Q: What does HSE06 hybrid DFT give for Ti_Mo in free-standing monolayer Janus 2H-MoSSe (remark: a charge is only barely stable)?
A: The thermodynamically stable charge state with the Fermi level at mid-gap is -1 e, the most positive stable charge state is 1 e and the most negative stable charge state is -2 e.